Crystal & Case & Method & Remark & Result \\
\hline
hydroxylated wurtzite ZnO(0001) (5.6 bridging OH/nm²) & surface O atom (bonded to 2 H and Zn; donating 2 H bonds to O; 0.5 Å above the adsorbate-free surface's top heavy atom) beside reacted acetic acid (split into C2H3O2 (on Zn) and H (on O)), surface coverage 0.92 nm⁻² & r2SCAN+rVV10 & the slab has an unscreened polarization field; other products may be lower & shortest O–H bond length 0.98 Å; longest O–H bond 0.99 Å; oxygen–zinc bond length 2.07 Å; shortest donated H···O hydrogen-bond length 1.79 Å \\
hydroxylated ($\bar{1}$11) surface of monoclinic HfO$_{2}$ with 2.3 terminal and 2.3 bridging OH groups per nm² & surface O atom (bonded to 2 H and Hf; donating an H bond to Br; 0.4 Å above the adsorbate-free surface's top heavy atom) beside reacted HBr (split into Br (on Hf) and H (on O)), surface coverage 0.76 nm⁻² & r2SCAN+rVV10 & other products may be lower & shortest O–H bond length 0.97 Å; longest O–H bond 0.99 Å; oxygen–hafnium bond length 2.29 Å; d(H···Br) of the donated H-bond 2.21 Å \\
hydroxylated monoclinic ZrO2(-111), with 2.3 terminal OH, 2.3 bridging OH and 2.3 H2O per nm² & surface O atom (bonded to 2 H and Zr; donating an H bond to O; level with the surface's top heavy atom; one of 3 alike) & r2SCAN+rVV10 & - & shortest O–H bond length 0.97 Å; longest O–H bond 1.01 Å; oxygen–zirconium bond length 2.32 Å; d(H···O) of the donated H-bond 1.65 Å \\
hydroxylated (0001) surface of α-Al$_{2}$O$_{3}$ with a bridging OH density of 15.3 nm⁻² & surface O atom (bonded to 2 H and 2 Al; donating 2 H bonds to O; level with the adsorbate-free surface's top heavy atom) beside intact adsorbed CF3COOH, surface coverage 0.73 nm⁻² & r2SCAN+rVV10 & partly dissociated, with a bond stretched by over 18% & shortest O–H bond length 0.98 Å; longest O–H bond 1.22 Å; shortest O–Al bond length 1.87 Å; longest O–Al bond 2.03 Å; shortest donated H···O hydrogen-bond length 2.01 Å \\
OH/H-terminated Si$_{0.5}$Ge$_{0.5}$(100) (OH on Si and H on Ge of each dimer, alternating sides along the row) & surface O atom (bonded to 2 H; accepting an H bond from O, donating an H bond to O; 0.4 Å above the adsorbate-free surface's top heavy atom) beside reacted H2O2 (split into O (on Si), OH (on Si) and H2O (with OH from the slab, with no bond to the surface)), surface coverage 0.82 nm⁻² & r2SCAN+rVV10 & one random arrangement of the alloy; other products may be lower & shortest O–H bond length 0.96 Å; longest O–H bond 0.97 Å; H-to-acceptor distance in the hydrogen bond received from oxygen 1.77 Å; d(H···O) of the donated H-bond 2.00 Å \\
AlN(0001), with OH on three in four of the top Al atoms and H2O on the rest & surface O atom (bonded to 2 H and Al; donating an H bond to Cl, donating an H bond to O; 0.1 Å below the adsorbate-free surface's top heavy atom) beside reacted HfCl4 (split into Cl3Hf (on O) and Cl (with no bond to the surface)), coverage 1.00 per nm² & r2SCAN+rVV10 & the slab has an unscreened polarization field; the surface is metastable, as it has a lower form; other products may be lower & shortest O–H bond length 1.02 Å; longest O–H bond 1.05 Å; oxygen–aluminum bond length 1.79 Å; d(H···O) of the donated H-bond 1.44 Å; d(H···Cl) of the donated H-bond 1.85 Å \\